{"compound": "RuNi₃Sc₄", "space_group": "P4/mmm, no. 123", "method": "r2SCAN meta-GGA", "density of states at the Fermi level [per eV per atom]": 0.60}
{"compound": "YCaON", "space_group": "P4/mmm, no. 123", "method": "r2SCAN meta-GGA", "formation energy per atom [eV per atom]": -2.54}
{"compound": "Cu6GaSi", "space_group": "Pmm2", "method": "r2SCAN meta-GGA", "NN Cu–Cu separation [Å]": 2.51, "shortest Cu–Si bond length [Å]": 2.52, "shortest Cu–Ga bond length [Å]": 2.54}
{"compound": "AgCo₂Sc₅", "space_group": "I4/mcm, no. 140", "method": "r2SCAN meta-GGA", "density of states at the Fermi level [per eV per atom]": 0.84}